Computed values

Crystal & Space group & System & Method & Remark & Result \\
\hline
diamond-cubic germanium & - & substitutional C impurity next to a substitutional N impurity, net spin 1 μB at charge -2 and 0 μB at charge -3 & HISS & it has rearranged away from the named sites; one charge is never the lowest (negative U) & mass-weighted displacement ΔQ between the charge states (-2/-3) 2.81 amu^½ Å; largest displacement of an atom between the charge states (-2/-3) 0.14 Å \\
4H-carborundum & - & antisite C on the Si sublattice next to Cl incorporated on the C sublattice, on the hexagonal site of C and the quasi-cubic site of Si, net spin 1 μB at charge 0 and 0 μB at charge -1 & DFT-r2SCAN & the same atoms are lower as another defect; depends on the cell's size & mass-weighted displacement ΔQ between the charge states (0/-1) 1.03 amu^½ Å; largest displacement of an atom between the charge states (0/-1) 0.14 Å \\
c-boron nitride & - & Fe incorporated on the B sublattice, net spin 4 μB at charge +1 and 5 μB at charge 0, in a metastable form at charge +1 & DFT-HSE06 & a lower electronic state was found & mass-weighted displacement ΔQ between the charge states (+1/0) 0.55 amu^½ Å; largest displacement of an atom between the charge states (+1/0) 0.06 Å \\
HfO$_{2}$ (hafnium dioxide) & Pca2$_{1}$, #29 & N incorporated on the O sublattice, on the O site with 3 Hf neighbours at a mean 2.10 Å, net spin 0 μB at charge +1 and 1 μB at charge 0 & DFT-r2SCAN & - & mass-weighted displacement ΔQ between the charge states (+1/0) 6.01 amu^½ Å; largest displacement of an atom between the charge states (+1/0) 0.80 Å \\
monoclinic ZrO2 & P21/c & Ba on Zr's site, net spin 1 μB at charge -1 and 0 μB at charge -2 & DFT-HSE06 & one charge is never the lowest (negative U) & mass-weighted displacement ΔQ between the charge states (-1/-2) 4.02 amu^½ Å; largest displacement of an atom between the charge states (-1/-2) 0.34 Å \\
HfZrO$_{4}$ (hafnium zirconate) & Pc, #7 & S incorporated on the O sublattice, on the O site with 2 Hf + 2 Zr neighbours at a mean 2.19 Å, net spin 0 μB at charge +4 and 1 μB at charge +3, in a metastable form at charge +3 & DFT-r2SCAN & it has rearranged away from the named sites; one charge is never the lowest (negative U) & mass-weighted displacement ΔQ between the charge states (+4/+3) 5.37 amu^½ Å; largest displacement of an atom between the charge states (+4/+3) 0.65 Å \\
C (carbon) & Fd$\bar{3}$m, #227 & substitutional S impurity, net spin 0 μB at charge 0 and 1 μB at charge -1 & DFT-r2SCAN & one charge would lose its carrier to a band & mass-weighted displacement ΔQ between the charge states (0/-1) 0.55 amu^½ Å; largest displacement of an atom between the charge states (0/-1) 0.07 Å \\
α-quartz silicon dioxide & - & Hf incorporated on the Si sublattice next to a F interstitial defect, net spin 0 μB at charge +1 and 1 μB at charge 0, in a metastable form at charge 0 & DFT-HSE06 & it has rearranged away from the named sites; the same atoms are lower as another defect & mass-weighted displacement ΔQ between the charge states (+1/0) 19.25 amu^½ Å; largest displacement of an atom between the charge states (+1/0) 1.35 Å \\